crystal & symmetry & functional & high-frequency relative permittivity & frequency of the lowest-lying optic mode at the zone centre [cm⁻¹] & frequency of the highest optical mode at the Γ point (LO–TO splitting included) [cm⁻¹] & average frequency of the IR-active modes [cm⁻¹] \\
\hline
BaSrHf2O6 & Cmcm & DFT (r2SCAN) & 4.21 & 41 & 818 & 127 \\